Simulation summary

r2SCAN gives H interstitial at the interstitial-type Frank partial dislocation in cubic carbon [Fd3̄m] (Burgers vector 1/3⟨111⟩, line along ⟨110⟩, fault plane (111), core structure: 5/7 ring, with every atom fourfold, one defect per 10.1 Å of line) (remark: this method missed its lab check in Si) a dislocation binding energy of the defect with charge 0, positive if attractive of 3.93 eV, a dislocation binding energy of the defect with charge +1, positive if attractive of 3.16 eV and a dislocation binding energy of the defect with charge -1, positive if attractive of 4.81 eV.

PBEsol on r²SCAN geometries predicts that vacancy-mediated migration of tungsten in cubic rhodium aluminide [Pm3̄m] (on the Rh sublattice, in a pair with one Rh vacancy) (remark: not checked against measurements) has a vacancy–solute binding energy, positive for attraction of -0.02 eV.

r²SCAN+rVV10 gives Rh_3 on hydroxylated monoclinic HfO₂(1̄11), terminal OH density 2.3 nm⁻², bridging OH density 2.3 nm⁻² (not reacted with the substrate) (remark: this method missed its lab check; rests on an intact structure that is metastable against reacting with the surface) a heaped or upright minus flat-lying energy difference of 0.35 eV.

r²SCAN+rVV10//rev-vdW-DF2 gives Ti(N(CH3)2)2Cl2 adsorbed on Al-terminated Al3Ti(110) precovered with 2.9 CH3CH(CH2)CH3 per nm² (1.4 nm² cell) (remark: the same calculation in rev-vdW-DF2 missed its lab check on clean surfaces; the layer rearranges into a higher form than its reference, and a lower one may exist; the search may have missed a lower arrangement of the layer) an adsorption energy ΔE_ads (exothermic negative) of -1.34 eV and a ΔE_ads relative to the clean surface (positive = weaker adsorption) of 0.96 eV.

harmonic transition-state theory on rev-vdW-DF2 predicts that the reaction AlCl* → Al* + Cl* on Al/Cu-terminated θ-CuAl2(101) (remark: this method missed its lab check on barriers) has a log10 of the forward rate constant in s⁻¹ at 200 °C of 8.1, a log10 of the forward rate constant in s⁻¹ at 300 °C of 8.8, a log10 of the forward rate constant in s⁻¹ at 400 °C of 9.3, a log10 kb (s⁻¹ per site, unit coverages) at 300 °C of 9.1 and a log10 of the reaction probability per gas-surface collision at 300 °C of 0.0.

DD-PBE0 on HSE06 geometries gives S on N's site next to Zr on Al's site in wurtzite AlN [P63mc] (charge 0, spin 1, about C3v symmetry) a total spin population on the Al atoms of 0.43 electrons, a total spin population on the N atoms of 0.39 electrons, a total spin population on the S atoms of 0.14 electrons and a total spin population on the Zr atoms of 1.04 electrons.

LAK on r²SCAN geometries gives an O atom (bonded to 1 In and 3 Zn; 3.43 Å from the defect) (the higher in coupling of 2 such) at an O vacancy holding one H (charge -1; as H on metal; the missing O was bonded to 1 In and 2 Zn; nearest metals Zn at 1.7 Å, In at 1.9 Å, Zn at 2.0 Å, Zn at 3.1 Å and Zn at 3.4 Å) in amorphous In-Zn oxide (In:Zn = 1:1) (remark: such values missed their lab check; a learned potential made the glass; it may ionize in a larger cell; metals trap two of the electrons, and in HSE06 such forms are almost never as stable as charge +1) a ¹⁷O quadrupolar coupling constant C_Q of 1.75 MHz.

HSE06 predicts that a C atom (bonded to 4 Si at 1.86 to 1.93 Å; 3.7 Å from the defect's centre; 3.8 Å into the 4H-SiC from the interface) at interstitial H (charge -1; 6.8 Å into the 4H-SiC from the interface) in a stack of N-incorporated SiO₂ on 4H-SiC(112̄0) (remark: one small model of the interface) has an IAO atomic charge of carbon in the electronic ground state of -1.08 e.

HSE06-D3(BJ)//r²SCAN+rVV10 predicts that the reaction O-H* + Ga(NMe2)3 → O-Ga(NMe2)2* + HNMe2 (first ligand exchange) on hydroxylated rutile SnO2(110), with 4.7 terminal OH and 4.7 bridging OH per nm² (1.29 nm² cell) (remark: not checked against measurements; a structure isn't fully relaxed; charge probably enters the slab's conduction band, so it's sensitive to the k-mesh and method; sensitive to the slab's thickness) has an E_rxn at the most stable site found (separated products vs. separated reactants) of -1.14 eV.

HSE06 predicts that Al_In-F complex near the a-HfO₂/a-In₂O₃ interface (3.0 Å into the a-In₂O₃ from interface 1) (remark: one site in one model; a metastable level; the glass itself may hold the carrier; includes a wider rearrangement of the stack; this method missed its lab check) has a (0/-1) charge transition level above the a-In₂O₃ VBM of 0.86 eV.

r²SCAN on HSE06 geometries gives a tellurium–platinum defect pair (Te_Si–Pt_Si) in diamond cubic silicon (charge +1, spin 1/2, about Cs symmetry, nucleus: Si with 1 Pt at 2.32 Å and 3 Si at 2.33 to 2.41 Å, 2.32 Å from the atom with the most spin, mean of 2 alike) an integrated spin magnetization in the atom's Voronoi volume of 0.063 electrons.

optB88-vdW//rev-vdW-DF2 predicts that SiH₃CH₃(a) → SiH₂CH₃(a) + H(a) on Si-terminated t-MoSi₂(112) predosed to a coverage of 12.1 O atoms/nm² (1.24 nm² of surface per periodic cell) (remark: the same calculation in rev-vdW-DF2 missed its lab check on clean surfaces' barriers; the layer has a lower arrangement that the search missed; the surface itself rearranges; may include a further rebuilding of the surface; it binds differently on the clean surface) has a ΔΔE_TS (covered − clean, each vs. gas phase) of 0.60 eV.

PBEsol gives the (132) surface of Pt [Fm-3m] (unreconstructed, vicinal to (111)) (remark: not checked against measurements) a surface formation energy of 2.20 J/m^2. Experiment gives Pt (Fm-3m) a mean surface energy of 2.28 J/m² (solid at melting point).

r2SCAN gives interstitial Y in Ta5N6 [P63/mcm] an Y Bader charge of 1.86 e, a local magnetic moment on Y of 0 Bohr magnetons, a relaxation volume of 13.7 Å3 and a d_min(Y-N) of 2.27 Å.

LAK on r²SCAN geometries predicts that an O atom (bonded to 3 In and 1 Zn; 3.20 Å from the defect) at interstitial H (charge -1; as H on metal; nearest metals Zn at 1.7 Å, In at 1.9 Å, In at 3.1 Å, Zn at 3.2 Å and In at 3.2 Å) in amorphous phase of In-Ga-Zn-O with 4:1:1 cation stoichiometry (remark: such values missed their lab check; a learned potential made the glass; usually not the lowest form at this charge) has a ¹⁷O quadrupolar coupling constant C_Q of 2.14 MHz.

r²SCAN+rVV10 gives the reaction Al(hfac)* + F* + Hhfac(g) → Al(hfac)2* + HF(g) at a top Al atom (originally bonded to 6 F) on (011̄2) surface of α-AlF₃ at its hexacoordinate site (simulation cell with a 1.92 nm² cross-section parallel to the surface) (remark: not checked against measurements; a state may be metastable) an energy of reaction for ligand uptake of 0.09 eV.

r2SCAN predicts that hexagonal GaN (P63mc) in which F substitutes for 1.39% of the N (dopant concentration 6.1×10²⁰ cm⁻³) (periodic charge-neutral dopants, lattice of the undoped crystal from r2SCAN, site point group m, no spin-orbit coupling) (remark: not checked against measurements; another form is close in energy, and other methods may prefer it) has a conduction band velocity normalized to the undoped band's at the level one electron per dopant would reach (corrected for the dopant array's band folding) of 0.91, a spectral weight of the unfolded conduction band at the level corresponding to one electron per dopant of 88 %, a F-projected weight of the conduction band at the EF expected for one electron per dopant of 0.5 % and a projected weight of the undoped conduction band on the atom to be replaced, at the level one electron per dopant would reach of 0.9 %.

r2SCAN predicts that an In atom (bonded to 5 O at 2.07 to 2.17 Å) (the lower in coupling of 2 such) in amorphous phase of In-Ga-Zn-O with 2:3:1 cation stoichiometry (defect-free, melt-quenched sample 5) (remark: such values missed their lab check, which had only other elements; a learned potential made the glass; the sign means little, as η is near 1) has a ¹¹⁵In quadrupolar coupling constant C_Q of -145 MHz and an asymmetry ηQ of the quadrupole coupling tensor of 0.99.

HISS gives a substitutional nitrogen impurity at the oxygen site (N_O) in alpha-alumina (total magnetic moment 1 μB for q = +4 and 0 μB for q = +3) (remark: it has rearranged away from the named sites; the same atoms are lower as another defect; an unsure charge correction) a mass-weighted structural difference ΔQ = (Σ mi ΔR_i²)^½ between charge states +4 and +3 of 1.93 amu^½ Å and a maximum atomic displacement between charge states +4 and +3 of 0.23 Å.

HISS gives Re on Ga's site in beta-Ga2O3 [C2/m] (on the Ga site with 4 O neighbours at a mean 1.84 Å, net spin 0 μB at charge +4 and 1 μB at charge +3, in a metastable form at charge +3) (remark: such values missed their lab check) a relaxation energy in charge state +4, from the equilibrium geometry of charge state +3 of 1.47 eV and a relaxation energy in charge state +3, from the equilibrium geometry of charge state +4 of 1.71 eV.

PBEsol on rescaled r²SCAN geometries predicts that a free-standing 1.59 nm diameter [0001] nanowire of WC [P-6m2] (54 atoms per repeat, as W27C27, 300 K, current along the wire) (remark: not checked against measurements; functionals differ widely on its moments) has a ballistic conductance of 21.4 G₀, a Sharvin conductance per unit area of 0.840 ×10¹⁵ S/m², a conductance per unit cross section relative to bulk in the ballistic limit of 3.43 and a (σ/τ)/(σ/τ)_bulk at equal constant τ of 2.10.

HSE06 gives Al on Zr's site next to W on Hf's site in HfZrO4 [Pc] (polar orthorhombic phase, Hf and Zr in alternate (001) planes, charge +2, spin 1/2, about C1 symmetry, nucleus: O with 1 W at 1.97 Å and 2 Zr at 2.09 to 2.39 Å, 2.7 Å from the atom with the most spin) an oxygen-17 hyperfine interaction tensor eigenvalue closest to zero of -0.78 MHz, a ¹⁷O A-tensor eigenvalue of intermediate magnitude of -0.86 MHz, a ¹⁷O principal hyperfine coupling constant (largest in magnitude) of -21.7 MHz and a core-polarization contribution to the ¹⁷O isotropic hyperfine coupling constant of 5.76 MHz.

HSE06 on r²SCAN geometries gives an O atom (bonded to 3 Ga; 3.81 Å from the defect) at an O vacancy holding two H (charge +2; as one H on metal and a hydroxyl; the missing O was bonded to 1 In and 2 Ga; nearest metals Ga at 1.8 Å, Ga at 1.9 Å, In at 2.3 Å, Ga at 3.1 Å and Ga at 3.3 Å) in amorphous In-Ga-O with In:Ga = 1:5 (remark: such values missed their lab check; a learned potential made the glass) a ¹⁷O quadrupolar coupling constant C_Q of 6.23 MHz.

LAK on r²SCAN geometries gives bulk AlAs (F-43m) in which 1.56% of the aluminum sites are occupied by silicon (impurity density 3.4×10²⁰ cm⁻³) (periodically doped with neutral impurities, r2SCAN cell parameters from before doping, excluding SOC) (remark: not checked against measurements) a carrier group velocity at the Fermi surface divided by that of the pristine host band, corrected for the array's zone folding of 0.94, an unfolded-band spectral weight at kF of 88 %, a fraction of the band's weight on silicon at the Fermi surface of 7.5 % and a host band weight on the substitution site before doping (at the Fermi surface) of 0.9 %.